Simulation summary

When a top Ti atom (originally bonded to 5 O) carrying 3 tfac (the surface has 3 H on its O atoms; tfac = trifluoroacetylacetonate) on bare TiO2 anatase (101) (1.55 nm² surface cell) is calculated with r2SCAN+rVV10 (remark: a state may be metastable; crowded by its periodic images), the net Bader charge on the Ti atom is 2.36 e, the overall QTAIM (Bader) charge of the ligands is -1.84 e, the Ti atom outward displacement is 2.76 Å, the shortest Ti–surface bond length is 1.77 Å and the remaining surface coordination of the Ti atom, ligands excluded is 1.
We ran PBEsol on HSE06 geometries on Lu at the Hf position complexed with Sn at the Hf position in m-HfO2 (charge 0, spin 1/2, about C1 symmetry, nucleus: O with 1 Sn at 2.01 Å, 1 Hf at 2.10 Å, 1 O at 2.24 Å and 1 Lu at 2.39 Å, 2.24 Å from the atom with the most spin) and found that its ¹⁷O Fermi contact term is -25.5 MHz, its axial component of the ¹⁷O hyperfine tensor, (A∥ − A_iso)/2 is -51.9 MHz, its nuclear quadrupole coupling constant of ¹⁷O is 6.11 MHz and its net spin within the atom's Voronoi cell is 0.337 electrons.
When the gas-phase silylation NiCp(NO) + SiH4 → Ni(SiH3)(NO) + CpH is calculated with transition-state theory with Eckart tunneling on r2SCAN-D4//ωB97X-D3(BJ) (remark: not checked against measurements; spin-contaminated), the log₁₀[k∞(100 °C)/(cm³ molec⁻¹ s⁻¹)] is -35.7, the log₁₀[k∞(200 °C)/(cm³ molec⁻¹ s⁻¹)] is -29.4, the log₁₀[k∞(300 °C)/(cm³ molec⁻¹ s⁻¹)] is -25.3 and the log₁₀[k∞(400 °C)/(cm³ molec⁻¹ s⁻¹)] is -22.6.
We ran r2SCAN+rVV10 with HSE06 band edges on a B interstitial defect in antimonselite (Sb2Se3) (remark: a lower state may be missing; unreliable, as a larger cell changes the relaxation energy greatly) and found that its relaxation energy E_rel (hole capture, initial charge +2) is 0.28 eV and its avg. phonon energy (h⁺ capture at q = +2) is 11 meV.
When Au on B's site in cubic BAs (F-43m) is calculated with G₀W₀@r2SCAN + r2SCAN relaxation energies (remark: spin-orbit coupling matters here, and is left out; less sure for a partly filled d or f shell; a charge may not be stable; not converged with the cell's size; not checked against measurements), the (-/2-) charge transition level above the VBM is 1.69 eV.
When the reaction Ga-O + CH3OH → Ga-OCH3 + H-O of one molecule with one Ga-O bond in InGaZnO4 in the amorphous state (lowest value found among bonds of this type) is calculated with rev-vdW-DF2 on r2SCAN+rVV10 geometries (remark: the same calculation in r2SCAN+rVV10 missed its lab check on reaction energies; a learned potential made the glass; the search is unsure in glasses with a metal), the E(product) − E(empty glass) − E(free molecule) is 0.36 eV.
We ran HSE06//r2SCAN+rVV10 on hydroxylated α-Al2O3(1-102), with 4.1 terminal OH and 4.1 bridging OH per nm², after replacing 5.8 OH per nm² by Cl (1.22 nm² surface cell) (remark: a rebuilt layer, which a real surface needn't reach; the starting surface has a lower form) and found that its vacuum level offset between the modified and unmodified surfaces (modified minus unmodified), referenced to the bulk-like region of the slab is 1.64 eV.
When the second intermediate of Si-O bond breaking in the aqueous etching of SiO2 by H3PO4 (modeled with the SiF3-OSiH3 cluster) (6 further explicit waters, etchant at 1 mol/L, associative path; at this point: adduct) is calculated with B3LYP-D4/C-PCM, the distance between the central Si and the leaving O is 1.746 Å.
We ran RPBE//rev-vdW-DF2 on the dissociation of adsorbed SiH2I2 into adsorbed SiH2I and I on the Si-terminated C54-TiSi2(111) surface precovered with 4.4 CH3CH(CH3)O/nm² (surface cell area 1.36 nm²) (remark: the surface itself rearranges; the layer rearranges into a lower form than its reference; an adsorbed state may be short-lived; the layer has a lower arrangement that the search missed; counts from the reactant's rearranged layer; the top may be too high, as its layer is in a higher form than the reactant's; the search may have missed a lower arrangement of the layer; getting through the layer probably has a higher barrier; no saddle, and the path may rise further; the reactant is unbound in this method, so this means little) and found that its barrier along the proposed path, relative to the adsorbed reactant is 2.36 eV.
We ran ωB97X-D3(BJ) on the homogeneous gas-phase silylation step RuCl4 + Si2Cl6 → Ru(SiCl3)Cl3 + SiCl4 (remark: a ground state's spin is unsure) and found that its bond length r(Ru–Cl) (reactant 1, reacting bond) is 2.16 Å, its MBO of the reacting Ru–Cl bond in reactant 1 is 1.10 and its Ru partial charge in the first reactant (Hirshfeld scheme) is 0.51 e.
We ran ωB97M-V/SMD//B3LYP-D4 on aqueous OH⁻-mediated cleavage of Si-O in SiF3-OAl(OH)3⁻, a cluster mimicking Al silicate (3 additional explicit water molecules, 1 M etchant, associative mechanism) (remark: this method missed its lab check; continuum solvation is poor at so high a charge; includes the metal's uptake of water; the metal may hold too few waters; forms with a further bridge, which can be much lower, were left out) and found that its electronic energy change on forming the reactant complex from the isolated reactants is -70.8 kJ/mol, its electronic energy of the first saddle point (Si–O bond formation) measured from the separated reactants is -52.3 kJ/mol, its electronic energy of adduct IM1 with respect to the separated reactants is -42.8 kJ/mol, its Eel(TS2, 2 H transfers) − Eel(separated reactants) is -39.9 kJ/mol, its electronic energy of the adduct intermediate IM2 with respect to the separated reactants is -132.3 kJ/mol and its ΔE‡ of TS3 for 2 H transfers, measured from the separated reactants is -49.5 kJ/mol.
We ran RPBE//rev-vdW-DF2 on the reaction Co(CH3CH(CH2)CH3)(tmeda)Cl* → Co(CH3C(CH2)CH3)(tmeda)Cl* + H* on Al/Co-terminated CoAl(110) (tmeda: tetramethylethylenediamine) (remark: a bond is so stretched that an adsorbate may be little more than its pieces; may include the slab's own magnetism; the barrier may be far too high, as the path may not begin at the reactant's lowest pose) and found that its reaction barrier measured from the adsorbed reactant is 0.89 eV.
When SiHCl3 adsorbed on Si-terminated Mo3Si(110) with 8.9 × 10¹⁴ atoms/cm² of predeposited Si (surface cell area 1.35 nm²) is calculated with optB88-vdW//rev-vdW-DF2 (remark: the same calculation in rev-vdW-DF2 missed its lab check on clean surfaces; it binds differently on the clean surface), the shift in adsorption energy vs. the clean surface (positive if weaker) is -0.04 eV.
We ran DFT (r2SCAN) on interstitial F in ZrC (Fm-3m) (most stable site, F takes a site of C and pushes that atom out, F next to 6 Zr and 1 C, host C displaced off the lattice sites) and found that its closest F-Zr contact is 2.31 Å, its closest F-C contact is 2.60 Å and its F–vacancy distance (vacancy on the nearest ideal C site) is 0.33 Å.
When I atom adsorbed on Rh(111) at a Cl precoverage of 7.0 nm⁻² (surface cell area 1.01 nm²) is calculated with rev-vdW-DF2, the shortest interfacial I–Rh bond, adsorbate I to surface Rh is 2.64 Å.
We ran PBEsol on HSE06 geometries on an O vacancy with added 2 H (charge +2; 1.4 Å into the amorphous HfO2 from the interface; nearest its centre are Hf at 1.8 Å, O at 2.0 Å and Si at 2.1 Å) in a stack of HfO2 on Si(001) (remark: atoms' shifts narrowly missed their lab check; one small model of the interface; the passivant doesn't stay bonded at the defect) and found that its initial-state O 1s BE with the defect minus that without it, for one atom 2.5 Å from the defect center is 0.16 eV, its initial-state O 1s BE with the defect minus that without it, for one atom 3.2 Å from the defect center is 0.54 eV, its initial-state Hf 4f BE with the defect minus that without it, for one atom 3.5 Å from the defect center is 0.46 eV, its initial-state Hf 4f BE with the defect minus that without it, for one atom 3.9 Å from the defect center is 0.46 eV, its initial-state O 1s BE with the defect minus that without it, for one atom 3.9 Å from the defect center is 0.29 eV and its initial-state O 1s BE with the defect minus that without it, for one atom 4.3 Å from the defect center is 0.51 eV.